Computed values

At the rVV10 level, CdAt<sub>2</sub> (R-3m) shows a stiffness matrix element C13 of 11.86 GPa, a stiffness matrix element C33 of 27.46 GPa, a stiffness matrix element C44 of 6.08 GPa and a VRH Poisson's ratio of 0.315.
At the r²SCAN level, the cesium bismuth sulfide CsBiS<sub>2</sub> (R3m) shows an elastic Debye temperature θ<sub>D</sub> of 207.5 K.
According to r²SCAN, RbKBr<sub>2</sub>F<sub>2</sub> (Cmcm) (+3% biaxial strain in the (100) plane, other dimensions held) has a mean nearest-neighbor separation of 2.557 Å, a shortest center-to-vertex distance in the F coordination polyhedron of 2.493 Å and a longest F–X distance (X = first-shell neighbor) of 2.888 Å.
According to PBEsol, LiK3S2 (P-4m2) has a lowest zone-center optical phonon frequency (negative if imaginary) of -104.3 1/cm, a relative permittivity ε<sub>r</sub> (electronic contribution, averaged over directions) of 3.365, a zero-frequency electronic refractive index (directional average) of 1.834 and a refractive index difference n<sub>e</sub> − n<sub>o</sub> of -0.002.